| crystal | space group | case | theory | remark | result |
|---|---|---|---|---|---|
| AsCuPtS2 | Cmc21, orthorhombic | neutral vacant S site (next to 2 Cu and 2 Pt), 30 atoms per supercell | optB88-vdW | doubtful: the average over energy may be far from the value at the Fermi level itself, and can even change the other way | electronic density of states near the Fermi level (within about 0.4 eV) 0.236 states/eV per atom |
| Fe3Co2Pt | P2/m | - | r2SCAN meta-GGA | - | electronic density of states near the Fermi level (within about 0.4 eV) 0.620 states/eV per atom; spin polarisation of the electronic states near the Fermi level -58.40 %; highest spin moment of any atom 3.167 μ_B |
| NbS4W | P-6m2, hexagonal | - | PBE+D3(BJ) | - | electronic density of states near the Fermi level (within about 0.4 eV) 0.362 states/eV per atom |
| Al4IrNiPtRu | Pmmm, orthorhombic | - | DFT (PBE) | - | electronic density of states near the Fermi level (within about 0.4 eV) 0.338 states/eV per atom; energy of mixing ΔE_mix (reference states: RuPt2NiAl4 and RuIr2NiAl4, both in space group Pmmm) 3.271 meV/atom |
| Sc2PBr3 | P4/mmm | neutral Sc vacancy, 24-atom cell | DFT (PBE) | - | electronic density of states near the Fermi level (within about 0.4 eV) 0.386 states/eV per atom |
| AsMn2Na2P | P4mm, tetragonal | - | DFT (PBEsol) | - | electronic density of states near the Fermi level (within about 0.4 eV) 0.594 states/eV per atom; spin polarisation of the electronic states near the Fermi level -18.74 %; highest spin moment of any atom 1.518 μ_B |
| C4Si3Ta | P3m1, trigonal | neutral C self-interstitial, 32 atoms per supercell | DFT (PBEsol) | - | electronic density of states near the Fermi level (within about 0.4 eV) 0.197 states/eV per atom |
| In2Sc2Se3Te3 | Imm2 | - | rSCAN | - | electronic density of states near the Fermi level (within about 0.4 eV) 0.268 states/eV per atom |
| BW2 | I4/mcm, tetragonal | neutral vacant W site, 24 atoms per supercell | DFT (PBEsol) | - | electronic density of states near the Fermi level (within about 0.4 eV) 0.494 states/eV per atom |
| α-Bi | - | - | LAK | doubtful | electronic density of states near the Fermi level (within about 0.4 eV) 0.128 states/eV per atom |
| hexagonal Cr2N | - | O substituting for N (site 1 of 2), 1 in every 9 substituted | PBEsol+U | - | electronic density of states near the Fermi level (within about 0.4 eV) 1.010 states/eV per atom |
| rock salt CHf | Fm-3m, cubic | W substituting for Hf, 1 in every 16 substituted | r2SCAN meta-GGA | - | electronic density of states near the Fermi level (within about 0.4 eV) 0.162 states/eV per atom |
| ordered Ge0.25Si0.75 | R-3, rhombohedral | neutral vacant Ge site, 32 atoms per supercell | BLYP | - | electronic density of states near the Fermi level (within about 0.4 eV) 0.201 states/eV per atom |
| Mg3As2P4 | P-43m | - | WC | - | electronic density of states near the Fermi level (within about 0.4 eV) 0.308 states/eV per atom; highest Γ-point phonon frequency of the simulation cell 338.1 1/cm |
| ordered Sn0.2Ge0.8 | Imm2, orthorhombic | As substituting for Ge (site 5 of 5), 12.5% As doping | DFT (PBE) | - | electronic density of states near the Fermi level (within about 0.4 eV) 0.214 states/eV per atom |
| CHfW | P3m1, trigonal | - | LAK | - | electronic density of states near the Fermi level (within about 0.4 eV) 0.260 states/eV per atom |
| GeSiW | I4mm, tetragonal | Ga substituting for Ge, 1 in every 9 substituted | DFT (PBEsol) | - | electronic density of states near the Fermi level (within about 0.4 eV) 0.214 states/eV per atom |
| C14 HfOs2 | - | - | DFT (PBE) | - | electronic density of states near the Fermi level (within about 0.4 eV) 0.895 states/eV per atom |
| LaSi8Sr3 | R32, rhombohedral | Ge substituting for Si (site 1 of 2), 1 in every 16 substituted | r2SCAN meta-GGA | - | electronic density of states near the Fermi level (within about 0.4 eV) 0.325 states/eV per atom |
| ordered Hf0.2Ti0.8N | R-3m, rhombohedral | - | TPSS | - | electronic density of states near the Fermi level (within about 0.4 eV) 0.404 states/eV per atom |
| GeHf2 | I4/mcm, tetragonal | neutral vacant Ge site, -2% biaxial strain in the (001) plane, 24-atom supercell | DFT (PBE) | - | electronic density of states near the Fermi level (within about 0.4 eV) 0.561 states/eV per atom |
| WNbSeSTe2 | P3m1 | - | DFT-LDA | doubtful: the average over energy may be far from the value at the Fermi level itself, and can even change the other way | electronic density of states near the Fermi level (within about 0.4 eV) 0.454 states/eV per atom |
| GaTh2 | I4/mcm, tetragonal | - | r²SCAN+D3(BJ)-ATM+SOC | - | electronic density of states near the Fermi level (within about 0.4 eV) 0.966 states/eV per atom |
| ordered TiSe0.5S0.5 | Pmm2, orthorhombic | +1.2% biaxial epitaxial strain on (010), i.e. {11-20} referred to the hexagonal parent cell | DFT (PBE) | - | electronic density of states near the Fermi level (within about 0.4 eV) 0.343 states/eV per atom |
| ordered GeS0.5Se1.5 | - | 2D sheet | PBE+D3(BJ) | - | electronic density of states near the Fermi level (within about 0.4 eV) 0.257 states/eV per atom |
| Cu3Au-type Pt3Zn | - | - | DFT (PBEsol) | - | electronic density of states near the Fermi level (within about 0.4 eV) 0.753 states/eV per atom |
| ullmannite-type NiSbSe | - | neutral vacant Sb site, 24 atoms per supercell | r2SCAN meta-GGA | - | electronic density of states near the Fermi level (within about 0.4 eV) 0.524 states/eV per atom |
| SSeTi | P-6m2, hexagonal | Sb substituting for Se, 1 in every 8 substituted | PBE+D3(BJ) | doubtful | electronic density of states near the Fermi level (within about 0.4 eV) 0.556 states/eV per atom |
| ordered Si0.5Ge0.375Sn0.125 | P3m1, trigonal | neutral antisite Ge on the Si sublattice (next to 1 Ge and 3 Sn), 32 atoms per supercell | GFN1-xTB (tight binding) | - | electronic density of states near the Fermi level (within about 0.4 eV) 0.127 states/eV per atom |
| CoGeNiSi | Pmn21, orthorhombic | - | r²SCAN+rVV10 | - | electronic density of states near the Fermi level (within about 0.4 eV) 0.320 states/eV per atom |
| cubic CoSe2 | Pa-3 | Cl substituting for Se, 6.25% Cl | DFT (PBE) | - | electronic density of states near the Fermi level (within about 0.4 eV) 0.562 states/eV per atom; spin polarisation of the electronic states near the Fermi level 14.70 %; total spin magnetic moment of the cell 6.203 μ_B; highest spin moment of any atom 0.917 μ_B |
| ScTaB4 | Pmmm | Nb substituting for Sc, 1 in 4 | r2SCAN meta-GGA | - | electronic density of states near the Fermi level (within about 0.4 eV) 0.169 states/eV per atom |